At the r2SCAN level, a free-standing 2.94 nm thick (110) film of MoSi2 (molybdenum disilicide) [I4/mmm, tetragonal] (thickness: 13 atomic layers, top-side adsorbate: ordered F at 5.6 atoms/nm², temperature: 300 K, transport direction: [1-1-1], partitioning: atomic-sphere projection) shows a share of the ballistic conductance carried by surface states (over 75% of their weight within 5 Å of the surface) of 47 %.